DFT results

compound  symmetry  system  functional  remark  calculated band gap [eV]  measured
C3I3N3  R-3c  -  TASK  -  3.60  -
hexagonal La2O3  P-3m1  -  GW (G0W0@HSE06)  -  5.74  band gap 5.4 eV
C14H24N2NiO15P4  C2/c  -  HSE06  -  4.09  -
LiCd2GaTe4  I-42m  same cell size and shape as LiCd2InTe4  DD-r2SCANH  -  2.17  -
β-cristobalite SiO2  I-42d  -2.4% (100) biaxial strain  HSE06  -  7.82  unstrained SiO2 (phase not stated): band gap 9.0 eV (300 K)
Pb2STe  Cmmm  -  r2SCANh  -  1.00  -
CuZnS2O8  C2/m  +2.25% (001) biaxial strain  r²SCAN  -  0.64  -
NaAu3ZrTe4  P-42m  -3.6% biaxial strain in the (100) plane  DD-r2SCANH  -  1.51  -
Nb3TeI7  P3m1  +1.6% uniaxial strain along [11-20], other dimensions held  HSE06+D3(BJ)  -  1.20  -
AuGaSeTe  P-6m2  same cell size and shape as InGaSeTe  optB88-vdW  -  0.00  -
TaPtSi  P-62m  -  PBEsol  -  0.00  -
AuHg2AlS4  I-42m  -  LDA  -  0.00  -
Ni2Nb2Si3Ge  P4mm  -  PBEsol  -  0.00  -
CaPdSi2Ge  I4mm  -  HISS  -  0.00  -
CaCr2S4  P2/m  spins 120° spiral  AM05  -  0.33  -
MoSe2  P-6m2  under 2 GPa pressure  LDA  -  0.63  MoSe2 (2H, P63/mmc) at ambient pressure: band gap 1.1 eV (indirect, bulk)
LaSeO  Cmce  -  evGW0@PBEsol  -  1.71  -
Al4NP2Sb  Amm2  +3% [010]/[001] shear strain  r²SCAN  -  0.00  -
B1 YN  -  ε_biax = -1.5% in the (111) plane, all other strains zero  GW (G0W0@r2SCAN)  -  0.71  unstrained YN (Fm-3m): band gap 1.5 eV
MnCoSi  I4mm  -  WC  -  0.00  -
Bi2Te3  C2/m  -  r2SCAN+D3(BJ)  doubtful: so small a gap may close between the k-points  0.10  Bi2Te3 (rhombohedral): band gap 0.15 eV (approximate)
InCu3Se2  C2/m  -  HSE06  -  0.77  -
Sr2HfPtO6  C2/m  -  HSE06  -  3.51  -
titanite-type CaGe2O5  C2/c  under 8 GPa pressure  PBEsol  -  3.18  -
VPt4S3Se7  P3m1  -  rev-vdW-DF2  -  0.00  -
TaAl  Pm-3m  -  LDA  -  0.00  TaAl (phase not stated): band gap 0 eV (metallic, no gap)
Ta2Cr  I4/mmm  uniaxially strained by +1% along [110], zero transverse strain  PBEsol  -  0.00  -
SrCaPb2Te4  Imma  Imma ordered phase, 46% dissimilar pairs  r²SCAN  -  2.25  -
Y4PdNi2Zn  R-3m  -  HISS+SOC  -  0.00  -
In4Ga2AlAs7  C2  -  r²SCAN  -  0.62  -
Hg3MgS4  Amm2  -  HSE06  -  1.12  -
Cd4Pb3S6Se  R3m  same cell size and shape as Cd4Hg3S6Se  HSE06  -  1.35  -